Calculated properties

According to SevenNet-0 (machine-learned potential), FeCo$_2$NiN (space group P4/mmm) has a Voigt–Reuss–Hill shear modulus of 69.61 GPa, a Young's modulus (Voigt–Reuss–Hill average) of 189.5 GPa, a second-order elastic constant C$_{11}$ of 413.4 GPa, a second-order elastic constant C$_{12}$ of 177.1 GPa, a second-order elastic constant C$_{13}$ of 148.8 GPa and a second-order elastic constant C$_{33}$ of 300.3 GPa.